Simulation summary

As2Rb2Sn in Ibam, temperature: 300; Boltzmann equation in r2SCAN+rVV10; mean κ_lat at T = 300 K obtained by solving the phonon Boltzmann equation with r2SCAN force constants 0.88 W/mK; κ_lat along the lowest-conductivity axis (T = 300 K, BTE, r²SCAN) 0.58 W/mK; ratio of largest to smallest principal lattice thermal conductivity at 300 K from the phonon Boltzmann equation at the r²SCAN level 2.35
Li3AuS2 in Ibam; r2SCAN+rVV10; m_e* 0.42 mₑ
GeSc2Si2 in Pmmn; r2SCAN; average C_abs/V of a small sphere in water (λ = 700–1350 nm) 5.8 μm² per μm³; average C_abs/V of a small sphere in water (λ = 400–700 nm) 14.5 μm² per μm³
MgPt2Ti in Fm-3m, wavelength: 633, thickness: 10; PBEsol, from the optical spectrum; free-carrier plasma frequency ω_p 5.35 eV
TcTi2W4 in I4/mmm; r2SCAN; magnetic moment per atom 0.00 Bohr magnetons per atom
Pd4PtInP in P4/mmm; r2SCAN; volume 15.6 Å3/atom
3R-AlCuO2; r2SCAN; m_e* 0.73 mₑ
PdTe3Se2 in P-3m1, wavelength: 633, thickness: 10; r2SCAN; CIELAB yellow-blue coordinate b* 2; CIE 1976 a,b chroma 2; solar absorption efficiency of a flat surface 24 %; visible light transmittance of a film 10 nm thick 15 %; spectral bandwidth of optical hyperbolicity 0.00 eV; absolute reflectance anisotropy between polarizations at 633 nm 2 points
SnICl in Pca21; G0W0 with spin-orbit coupling; calculated bandgap 3.67 eV
CuKSe3Zr in Cmcm; r2SCAN; high-frequency dielectric constant 8.75; frequency of the lowest Γ-point optical mode 36 1/cm; highest phonon frequency at Γ with the non-analytical term correction 249 1/cm
CdGaPS in R3m; HSE06; calculated minimum direct energy gap 2.13 eV
AlBaPd in Pbcm; r2SCAN; solar absorption efficiency of a flat surface 44 %; plasmonic figure of merit −ε′/ε″ at 633 nm 0.24; reflectance at 633 nm 60 %; visible light transmittance of a film 10 nm thick 29 %; absolute reflectance anisotropy between polarizations at 633 nm 18 points
S3SbTl3 in R3m; HSE06; calculated minimum direct energy gap 1.11 eV; calculated electronic band gap E_g with SOC included 0.93 eV [measured: band gap = 1.8 eV]
CaLaSi4Tc4 in P4/mmm; PBEsol, Reuss's bound at 300 K; bulk modulus in the Reuss approximation at 300 K calculated with the PBEsol functional 126.9 GPa
O6RbTaW in P41; r2SCAN; magnetic moment per atom 0.00 Bohr magnetons per atom
Ge2LaRh2 in I4/mmm; r2SCAN+rVV10; magnetic moment per atom 0.00 Bohr magnetons per atom